bilayer of α-In2Se3-type In2S3 (fourfold side up) on α-In2Se3-type In2S3 (fourfold side down) midway between AbBcA BaCcB and AbBcA CbAaC stacking, sites lettered from the bottom, anions in capitals, in an applied vertical field D/ε0, positive upward, atoms held fixed by r2SCAN+rVV10 (remark: not checked against measurements) → energy relative to AbBcA BaCcB stacking at -2 V/nm 21.47 meV per unit cell, energy relative to AbBcA BaCcB stacking at -1 V/nm 21.48 meV per unit cell, energy relative to AbBcA BaCcB stacking at -0.4 V/nm 21.47 meV per unit cell, energy relative to AbBcA BaCcB stacking at 0 V/nm 21.46 meV per unit cell, energy relative to AbBcA BaCcB stacking at 0.4 V/nm 21.45 meV per unit cell, energy relative to AbBcA BaCcB stacking at 1 V/nm 21.42 meV per unit cell